Task: estimate the rev-vdW-DF2 result for CH* + O* → OH* + C* on the Ru(10-15) surface.
Answer: TS C···H distance (bond cleavage) 1.32 Å, forming H-O bond distance at the TS 1.26 Å, ν_imag of the transition state (magnitude, slab frozen) 1424 cm⁻¹, q_ads(TS), net Bader charge -1.19 e and E_ZPE(TS) − E_ZPE(IS) -0.11 eV